otherwise H-covered Si(110), reaction BH3(g) → BH2* + H* (dissociative adsorption) at two bonded surface atoms (bare Si and bare Si), 1.25 nm² cell; r2SCAN+rVV10; r(B-Si), bond formed, in the product geometry: 1.96 Å; r(H-Si), bond formed, in the product geometry: 1.49 Å